Simulation summary

1. Au2Ti2O5 (space group P-1), no spin: r2SCAN+U formation energy -2.16 eV per atom
2. Cu3FeRh4O9 (space group P-6m2): r2SCAN+U+rVV10 formation energy -0.98 eV per atom
3. Cu3Sn2O5 (space group P1): r2SCAN+rVV10 formation energy -1.27 eV per atom
4. Cu3ScO3 (space group P2/c, No. 13): r²SCAN formation energy -1.62 eV per atom
5. MgInZrN3 (space group P4mm, No. 99): r²SCAN formation energy -0.81 eV per atom
6. SrCu2Sn2Bi4 (space group P21/m, No. 11): r²SCAN formation energy -0.19 eV per atom
7. Sr3Y2Sb4 (space group Pmc21, No. 26): r²SCAN formation energy -1.28 eV per atom
8. BaZr(BO3)2 (space group R-3): r2SCAN+rVV10 formation energy -3.22 eV per atom
9. CuZrO3 (space group P21/m, No. 11): r²SCAN formation energy -2.41 eV per atom
10. Mn2PdBi2 (space group P3m1, No. 156): r2SCAN+rVV10 formation energy -0.18 eV per atom
11. TaRhZn (space group P-62m, No. 189), treated as non-magnetic: r²SCAN formation energy -0.40 eV per atom
12. ZrSiSe4 (space group I41/acd, No. 142): r2SCAN+rVV10 formation energy -0.84 eV per atom
13. YScZrO5 (space group P-1, No. 2): r²SCAN formation energy -3.78 eV per atom
14. Na2TcPb (space group F-43m, No. 216), treated as non-magnetic: r²SCAN formation energy 0.59 eV per atom
15. BaNb2Ni (space group Cmce, No. 64): r²SCAN formation energy -0.03 eV per atom
16. Mg3Au2Al5 (space group C2/m): r²SCAN formation energy -0.21 eV per atom
17. Na5ScHf2S8 (space group C2/m, No. 12): HSE formation energy -1.67 eV per atom
18. Zr3Nb2Sn2As (space group I4/m, No. 87): r²SCAN formation energy -0.54 eV per atom
19. CuNiF7 (space group P-1, No. 2): r²SCAN formation energy -1.56 eV per atom
20. Mn2GaSi (space group C2/m, No. 12): r²SCAN formation energy -0.13 eV per atom
21. Zr3PtB3 (space group Cmmm, No. 65): r²SCAN formation energy -0.97 eV per atom
22. Ag5SbPON (space group P-1, No. 2): r2SCAN+rVV10 formation energy -0.36 eV per atom
23. CaMg6V5O12 (space group Cm, No. 8): r2SCAN+U formation energy -2.66 eV per atom
24. ZnAl2SnO6 (space group P21/c, No. 14): r2SCAN+rVV10 formation energy -2.58 eV per atom